r²SCAN gives Mn4P6ON12 [I-43m, no. 217] a main component V_zz of the EFG tensor at Mn of -5.17 ×10²¹ V/m², an EFG asymmetry parameter η at the Mn site of 0.06, an absolute value of the nuclear quadrupole coupling constant of manganese of 41.2 MHz, a highest ν_NQR(Mn) of 12.4 MHz, a main component V_zz of the EFG tensor at P of -1.01 ×10²¹ V/m² and an EFG asymmetry parameter η at the P site of 0.01.

r2SCAN+rVV10 predicts that Tl2Np2ZrSe6 [C2/m, no. 12] has a hole mass along the a-axis of 0.32 m_0 and a hole effective mass along b of 0.67 m_0.

r²SCAN predicts that BaScO(AsO4) [C2/c, no. 15] has a barium 5p occupation number per atom of 5.9, an occupied Ba 5p band center relative to the valence band maximum of -10.49 eV, a scandium 3d occupation number per atom of 1.2, an occupied Sc 3d band center relative to the valence band maximum of -2.25 eV, an arsenic 4s occupation number per atom of 0.5 and an occupied As 4s band center relative to the valence band maximum of -8.69 eV.

r2SCAN+U gives Ba2La2CoTe2O12 [R-3, no. 148] a dE_g/dP of 10.0 meV/GPa, a calculated volume deformation potential of the band gap a_V of -1.06 eV, a calculated rate of change of the minimum vertical gap with the natural logarithm of volume of -1.23 eV, a log-log slope of magnetic moment versus volume of 0.02 and a bulk modulus of 106 GPa.

HSE gives Na5Eu4Si4O16F [I-4, no. 82] a calculated band-gap energy of 3.51 eV.

r2SCAN+rVV10 gives CsAgPdBr6 [P312, no. 149] a shortest Pd–Br distance of 2.49 Å, a shortest Ag–Br distance of 2.81 Å and a shortest Cs–Br distance of 3.55 Å.

r2SCAN+rVV10 gives CsBBr4 [Cmcm, no. 63] an electron DOS effective mass of 2.0 m_0, a conduction band effective density of states N_c at room temperature of 6.9e+19 cm^-3, a splitting between the lowest and second-lowest conduction bands of 0.10 eV, an effective mass of a hole (m*_h) of 6.5 m_0, a density of states effective mass of holes of 9.3 m_0 and an effective valence band density of states (300 K) of 7.2e+20 cm^-3.

r²SCAN gives Na5Sr3 [P4/mmm, no. 123] a DOS(E_F) of 0.78 per eV per atom.

r²SCAN gives MgRhIr2B [P4/mmm, no. 123] an abs. cross section per particle volume (small sphere in water, 400–700 nm) of 12 μm²/μm³ and an abs. cross section per particle volume (small sphere in water, 700–1350 nm) of 5.7 μm²/μm³.

r²SCAN predicts that Ta2MnCo9 [P4/mmm, no. 123] has an average QTAIM charge of Ta of 1.24 e, an average QTAIM charge of Mn of 0.51 e and an average QTAIM charge of Co of -0.33 e.

r²SCAN predicts that Fe2Ge [P-3m1, no. 164] has a Ge atomic magnetic moment μ(Ge) of -0.10 μ_B.

r²SCAN gives RbMnAtO6 [P312, no. 149] an electron DOS effective mass of 1.8 m_0, a conduction band effective density of states N_c at room temperature of 5.9e+19 cm^-3, an energy of the next same-spin conduction band above the lowest conduction band of 0.53 eV, a density of states effective mass of holes of 25 m_0, an effective valence band density of states (300 K) of 3.1e+21 cm^-3 and a VB1–VB2 splitting in the spin channel of the VBM of 0.13 eV.

r²SCAN predicts that Na2SrAg2As2 [R-3m, no. 166] has a Sr 4d projected DOS at the Fermi level (states/eV per Sr atom) of 0.001, an Ag 4d projected DOS at the Fermi level (states/eV per Ag atom) of 0.003, an As 4s projected DOS at the Fermi level (states/eV per As atom) of 0.00 and an As 4p projected DOS at the Fermi level (states/eV per As atom) of 0.014.

HSE predicts that Ti2O2(PO4) [C2/m, no. 12] has a calculated min. direct gap of 2.15 eV.

HSE gives Bi4Mn3ScO12 [C2, no. 5] a calculated min. direct gap of 2.37 eV and a calculated band-gap energy (incl. SOC) of 2.21 eV.

r²SCAN predicts that CaMg4Sn2 [P4_2/mnm, no. 136] has a shortest Mg–Sn distance of 2.91 Å and a shortest Ca–Sn distance of 3.45 Å.

r²SCAN predicts that SrMgPd [Pnma, no. 62] has a ρ × λ (worst axis) of 25.1 ×10⁻¹⁶ Ω m².

r²SCAN gives ScAu6Zn6 [Immm, no. 71] an unscreened free-electron (Drude) plasma energy of 4.95 eV, a smallest principal value of unscreened ħω_p of 4.74 eV, a −ε_1/ε_2 at 633 nm of 0.69, an absorptance averaged over the solar spectrum in the opaque limit of 28 %, a visible light transmittance of a 10 nm film of 24 % and a width of the energy range where the principal components of Re ε differ in sign of 0.00 eV.

r2SCAN+U+rVV10 gives MnH2F6 [C2/c, no. 15] an energy above the convex hull of 33 meV/atom and a ρ of 2.97 g/cm³.

r²SCAN gives PrAlO3 [Pm-3m] an electron DOS effective mass of 0.66 m_0, a conduction band effective density of states N_c at room temperature of 1.3e+19 cm^-3, a splitting between the lowest and second-lowest conduction bands of 0.00 eV, an effective mass of a hole (m*_h) of 1.5 m_0, a density of states effective mass of holes of 3.0 m_0 and an effective valence band density of states (300 K) of 1.3e+20 cm^-3.

HSE gives Cs3SrCr2Cl9 [C2, no. 5] a calculated min. direct gap of 2.47 eV.

r²SCAN gives BaHgO2 [P6_322, no. 182] a stiffness coefficient c11 of 70.5 GPa, a stiffness coefficient c12 of 41.7 GPa, a stiffness coefficient c13 of 40.5 GPa, a stiffness coefficient c33 of 159 GPa and a stiffness coefficient c44 of 13.5 GPa.

r²SCAN predicts that Ho2Mo2C3 [C2/m, no. 12] has a ρ × λ (worst axis) of 44.5 ×10⁻¹⁶ Ω m².

r²SCAN predicts that V4AuGaC2 [P-6m2] has a N(E_F) including spin-orbit coupling of 0.46 per eV per atom.